Simulation summary

[PBEsol on rescaled r2SCAN geometries] Ru in P6₃/mmc, W_Ru-N_i pair, 96-site supercell, 4.56 Å apart, sharing 1 host neighbour, N beside 6 Ru (remark: not checked against measurements; may not be converged with the k-mesh): binding energy (positive for attraction) = 0.007 eV
[RPBE on r2SCAN+rVV10 geometries] one Sr atom on free-standing monolayer InSe with one Se vacancy in the upper face (remark: the same calculation in r2SCAN+rVV10 missed its lab check; a lower state that displaces an atom of the sheet isn't counted): Eb at the lowest-energy site, relative to the free atom (positive = bound) = 2.37 eV, most favourable site energy, adatom on the perfect sheet taken as zero = -1.46 eV
[r²SCAN] AlNi in Pm3̄m, defect pair of copper and off-center oxygen, each replacing one nickel atom,, CsCl type structure, 108-site supercell, 4.94 Å apart, on lattice sites 4.05 Å apart, sharing no host neighbours, O beside 4 Al and 1 Ni (remark: not checked against measurements; may include binding to the vacancy beside O): binding energy (positive for attraction) = 0.008 eV
[r²SCAN] NiSi in Pnma, Pt_Ni-H_i pair, MnP type structure, 96-site supercell, 3.73 Å apart, sharing no host neighbours, H beside 3 Ni and 2 Si (remark: not checked against measurements): binding energy (positive for attraction) = 0.002 eV
[RPBE on rescaled r2SCAN geometries] Mo in Im3̄m, pair of substitutional Al and Ti atoms on the Mo sublattice, 108-site supercell, 2.77 Å apart, on lattice sites 2.73 Å apart, sharing no host neighbours (remark: the same calculation in r2SCAN missed its lab check on indium's pairs in Cu and Ag): binding energy (positive for attraction) = -0.210 eV
[r2SCAN+rVV10] one Re atom on free-standing monolayer h-BN with a Stone-Wales defect (remark: this method missed its lab check; a site away from the opening is lower): Eb at the lowest-energy site, relative to the free atom (positive = bound) = 2.77 eV, energy change on moving one Re atom from the bulk to its most stable site = 5.18 eV, most favourable site energy, adatom on the perfect sheet taken as zero = -2.55 eV
[RPBE on r2SCAN+rVV10 geometries] Sr adatom on free-standing h-BN monolayer containing a four-atom nanopore (one N and its three nearest neighbours) with one H attached to each of its 6 rim atoms (remark: the same calculation in r2SCAN+rVV10 missed its lab check): Eb at the lowest-energy site, relative to the free atom (positive = bound) = -0.11 eV, transition-state energy for penetration relative to the free atom = 2.09 eV, most favourable site energy, adatom on the perfect sheet taken as zero = -0.02 eV, energy difference between the penetration transition state and an adatom on the pristine sheet, positive if the transition state is higher = 1.96 eV
[RPBE on rescaled r2SCAN geometries] AlRu in Pm3̄m, Si_Al-O_i pair, CsCl type structure, 108-site supercell, 4.46 Å apart, sharing no host neighbours, O beside 2 Al and 2 Ru (remark: not checked against measurements): binding energy (positive for attraction) = 0.006 eV
[rev-vdW-DF2 on r2SCAN+rVV10 geometries] single Pb atom on unsupported 1H-phase WSe₂ monolayer with a pore left by removing one W and its full shell of six Se (remark: the same calculation in r2SCAN+rVV10 missed its lab check; the empty opening is metastable): Eb at the lowest-energy site, relative to the free atom (positive = bound) = 6.22 eV, most favourable site energy, adatom on the perfect sheet taken as zero = -5.28 eV
[HSE06+rVV10 on r2SCAN+rVV10 geometries] one Sr atom on a free-standing GaS monolayer missing one S atom from its upper face (remark: the same calculation in r2SCAN+rVV10 missed its lab check): Eb at the lowest-energy site, relative to the free atom (positive = bound) = 2.83 eV, transition-state energy for penetration relative to the free atom = -0.58 eV, most favourable site energy, adatom on the perfect sheet taken as zero = -1.39 eV, energy difference between the penetration transition state and an adatom on the pristine sheet, positive if the transition state is higher = 0.86 eV
[PBEsol on rescaled r2SCAN geometries] Cu in Fm3̄m, pair of substitutional Mg and P atoms on the Cu sublattice, 108-site supercell, 2.67 Å apart, on lattice sites 2.53 Å apart, sharing 4 host neighbours (remark: the same calculation in r2SCAN missed its lab check on indium's pairs in Cu and Ag): binding energy (positive for attraction) = 0.032 eV
[RPBE on r2SCAN+rVV10 geometries] isolated Cd atom on a suspended pristine 1T-HfS₂ monolayer (remark: the same calculation in r2SCAN+rVV10 missed its lab check): Eb at the lowest-energy site, relative to the free atom (positive = bound) = -0.18 eV
[RPBE on r2SCAN+rVV10 geometries] one V atom on free-standing monolayer 1T-PtS2 with two S vacancies, one in each face and as close as they can be (remark: the same calculation in r2SCAN+rVV10 missed its lab check; the empty opening is metastable; a lower state that displaces an atom of the sheet isn't counted): Eb at the lowest-energy site, relative to the free atom (positive = bound) = 4.28 eV
[RPBE on r2SCAN+rVV10 geometries] one Sr atom on a free-standing GaSe monolayer missing one Se atom from its upper face (remark: the same calculation in r2SCAN+rVV10 missed its lab check): Eb at the lowest-energy site, relative to the free atom (positive = bound) = 2.09 eV, transition-state energy for penetration relative to the free atom = -0.84 eV, most favourable site energy, adatom on the perfect sheet taken as zero = -1.14 eV, energy difference between the penetration transition state and an adatom on the pristine sheet, positive if the transition state is higher = 0.10 eV
[RPBE-D3(0) on r2SCAN+rVV10 geometries] one N atom on free-standing monolayer h-BN with a six-atom hole (one ring) whose 6 rim atoms each carry one H (remark: barely checked against measurements; a lower state that displaces an atom of the sheet isn't counted): Eb (most stable site, vs. free atom, positive when bound) = 1.00 eV, deepest-site binding energy relative to ½ N₂ (negative if favourable) = 4.03 eV, energy of the most stable site referenced to the pristine-sheet adatom = -0.58 eV
[RPBE on rescaled r2SCAN geometries] Al in Fm3̄m, H–H interstitial–interstitial complex, 108-site supercell, 4.00 Å apart, sharing no host neighbours, each H beside 4 Al (remark: not checked against measurements): binding energy (positive for attraction) = -0.004 eV
[r²SCAN] Co in Fm3̄m, C_i-H_i defect pair, 108-site supercell, 4.31 Å apart, sharing no host neighbours, C beside 6 Co, H beside 6 Co (remark: not checked against measurements; r2SCAN overstates cobalt's moment): binding energy (positive for attraction) = 0.005 eV
[RPBE on r2SCAN+rVV10 geometries] one Sc atom on a free-standing GaSe monolayer missing one Se atom from its upper face (remark: the same calculation in r2SCAN+rVV10 missed its lab check; a lower state that displaces an atom of the sheet isn't counted): Eb at the lowest-energy site, relative to the free atom (positive = bound) = 3.13 eV, most favourable site energy, adatom on the perfect sheet taken as zero = -1.12 eV
[HSE06+rVV10 on r2SCAN+rVV10 geometries] one Cd atom on a free-standing GaS monolayer missing one S atom from its upper face (remark: the same calculation in r2SCAN+rVV10 missed its lab check; a lower state that displaces an atom of the sheet isn't counted): Eb at the lowest-energy site, relative to the free atom (positive = bound) = 0.32 eV, most favourable site energy, adatom on the perfect sheet taken as zero = -0.16 eV
[r2SCAN+rVV10] one V atom on a free-standing 1H-WSe₂ sheet with an O impurity on one Se site of the upper surface (remark: this method missed its lab check; a lower state that displaces an atom of the sheet isn't counted): Eb at the lowest-energy site, relative to the free atom (positive = bound) = 2.11 eV, energy change on moving one V atom from the bulk to its most stable site = 2.80 eV, most favourable site energy, adatom on the perfect sheet taken as zero = -0.56 eV
[r2SCAN+rVV10] one H atom on free-standing monolayer h-BN with a six-atom hole (one ring) (remark: barely checked against measurements): Eb (most stable site, vs. free atom, positive when bound) = 3.71 eV, deepest-site binding energy relative to ½ H₂ (negative if favourable) = -1.39 eV, energy of the most stable site referenced to the pristine-sheet adatom = -3.64 eV
[r2SCAN+rVV10] one Ca atom on free-standing monolayer 1T-PtS2 with one S vacancy in the upper face (remark: this method missed its lab check): Eb at the lowest-energy site, relative to the free atom (positive = bound) = 4.58 eV, transition-state energy for penetration relative to the free atom = -1.93 eV, energy change on moving one Ca atom from the bulk to its most stable site = -2.34 eV, relative energy of the pass-through transition state (zero: Ca atom in its bulk) = 0.31 eV, most favourable site energy, adatom on the perfect sheet taken as zero = -1.47 eV, energy difference between the penetration transition state and an adatom on the pristine sheet, positive if the transition state is higher = 1.18 eV
[rev-vdW-DF2] one Zr atom on free-standing monolayer 1H-TaS2 with O in place of one S of the upper face (remark: the same calculation in r2SCAN+rVV10 missed its lab check): Eb at the lowest-energy site, relative to the free atom (positive = bound) = 8.03 eV, transition-state energy for penetration relative to the free atom = -4.43 eV, energy change on moving one Zr atom from the bulk to its most stable site = -1.68 eV, relative energy of the pass-through transition state (zero: Zr atom in its bulk) = 1.92 eV, most favourable site energy, adatom on the perfect sheet taken as zero = -0.55 eV, energy difference between the penetration transition state and an adatom on the pristine sheet, positive if the transition state is higher = 3.05 eV
[rev-vdW-DF2 on r2SCAN+rVV10 geometries] one O atom on freestanding graphene with a di-vacancy (remark: barely checked against measurements): Eb (most stable site, vs. free atom, positive when bound) = 7.18 eV, deepest-site binding energy relative to ½ O₂ (negative if favourable) = -4.12 eV, energy of the most stable site referenced to the pristine-sheet adatom = -5.00 eV
[r2SCAN+rVV10] single S atom on free-standing h-BN (monolayer), four-atom vacancy of one N and its three neighbours, 6 rim atoms → O (remark: barely checked against measurements): Eb (most stable site, vs. free atom, positive when bound) = 0.24 eV, energy of the most stable site referenced to the pristine-sheet adatom = 0.50 eV
[PBEsol on rescaled r2SCAN geometries] Ir in Fm3̄m, Mn_Ir-C_i pair, 108-site supercell, 3.37 Å apart, sharing 3 host neighbours, C beside 6 Ir (remark: not checked against measurements): binding energy (positive for attraction) = 0.107 eV
[HSE06-D3(BJ) on r2SCAN+rVV10 geometries] one bromine atom on free-standing monolayer hexagonal BN with a four-atom pore made by removing one N and its three neighbours (remark: barely checked against measurements): Eb (most stable site, vs. free atom, positive when bound) = 3.26 eV
[r2SCAN+rVV10] one Y atom on a free-standing InSe monolayer missing one Se atom from its upper face (remark: this method missed its lab check; a lower state that displaces an atom of the sheet isn't counted): Eb at the lowest-energy site, relative to the free atom (positive = bound) = 4.16 eV, energy change on moving one Y atom from the bulk to its most stable site = 0.18 eV, most favourable site energy, adatom on the perfect sheet taken as zero = -0.65 eV
[RPBE on r2SCAN+rVV10 geometries] one Pb atom on free-standing monolayer 1T-HfSe2 with one Se vacancy in the upper face (remark: the same calculation in r2SCAN+rVV10 missed its lab check): Eb at the lowest-energy site, relative to the free atom (positive = bound) = 2.31 eV, most favourable site energy, adatom on the perfect sheet taken as zero = -0.76 eV
[r2SCAN+rVV10] single P atom interacting with a perfect free-standing monolayer of 1H-WS₂ (remark: barely checked against measurements; a lower state that displaces an atom of the sheet isn't counted): Eb (most stable site, vs. free atom, positive when bound) = 0.58 eV
[RPBE on r2SCAN+rVV10 geometries] single Sc atom on unsupported 1H-phase WS₂ monolayer with a pore left by removing one W and its full shell of six S (remark: the same calculation in r2SCAN+rVV10 missed its lab check; the empty opening is metastable): Eb at the lowest-energy site, relative to the free atom (positive = bound) = 6.97 eV, transition-state energy for penetration relative to the free atom = -6.65 eV, most favourable site energy, adatom on the perfect sheet taken as zero = -5.79 eV, energy difference between the penetration transition state and an adatom on the pristine sheet, positive if the transition state is higher = -5.47 eV
[r2SCAN+rVV10] one Br atom on free-standing monolayer 1H-WS2 with two S vacancies, one in each face and as close as they can be (remark: barely checked against measurements): Eb (most stable site, vs. free atom, positive when bound) = 2.65 eV, deepest-site binding energy relative to ½ Br₂ (negative if favourable) = -1.50 eV, energy of the most stable site referenced to the pristine-sheet adatom = -1.97 eV